Computed values

formula  space group  system  method  remark  result
ordered ZrTiGe0.5Si0.5  P4mm  +2% biaxial strain in the (001) plane  LAK  -  average volume per atom 19.0 A^3/atom
AuAsO4  I-4  -  r2SCAN  without LO-TO splitting  highest optical phonon frequency at Γ 828 cm-1
AlTlCu2Se3S  P1  -  PBEsol  -  enthalpy of formation -0.43 eV per atom
AuSr2O2Cl  R-3m  -  PBEsol  doubtful  directional harmonic mean hole mass ⟨1/mh*⟩⁻¹ 5.659 m_0
CuAuPt2  P4/mmm  -  PBEsol  -  average volume per atom 14.7 A^3/atom
SnMoZr6  Pm-3  -  r²SCAN+SOC  -  density of states N(E) averaged over approximately EF ± 0.2 eV 1.557 states/eV per atom
MnBaAs  P4/nmm  on the lattice of BaMnP  r2SCAN  doubtful  frequency of the lowest Γ-point optical mode (negative values denote imaginary frequencies) 64.13 cm-1
Hf3Te2SeH3I3  Cm  -  HSE06+D3  -  avg. distance from Te to its 6 NNs 2.888 Å; avg. distance from Se to its 6 NNs 2.709 Å
Al2In2N3As  Pm  -2% biaxial strain in the (001) plane  r2SCAN  -  maximum first-shell Al–neighbour separation r_max 1.980 Å; out-of-plane strain normal to (001) 1.611 %
Cu4AgNb  F-43m  -  r2SCAN  -  density of states N(E) averaged over approximately EF ± 0.2 eV 0.469 states/eV per atom
In2B5P3As4  R3m  -  HSE06  -  calculated E_gap 0.00 eV
Sr3S2Te  P-3m1  -  PBEsol  -  electron effective mass m* 0.37 m_0
Zn2Cd2Mg2SO5  C2  -  PBEsol  doubtful  one-third of the trace of the high-frequency dielectric tensor 5.473; long-wavelength index of refraction (isotropic average) 2.339
GaAl3BAs5  R3m  -0.75% biaxial strain in the (0001) plane  r2SCAN  -  frequency of the lowest Γ-point optical mode (negative values denote imaginary frequencies) 50.38 cm-1
AlIrTaLi  F-43m  +4.5% biaxial strain in the (001) plane  r2SCAN  -  frequency of the lowest Γ-point optical mode (negative values denote imaginary frequencies) 144.1 cm-1
Al5Ni2IrRu2  P4mm  +1.5% uniaxial strain along [100]  r2SCAN  -  ρ(300 K) 11.5 μΩ·cm